* NeTl2Ca3O4 in P-3m1: HSE computed direct band gap 2.69 eV
* MgBeSi2N4 in Pc, monoclinic: r²SCAN high-frequency dielectric constant ε∞ (r2SCAN) 4.19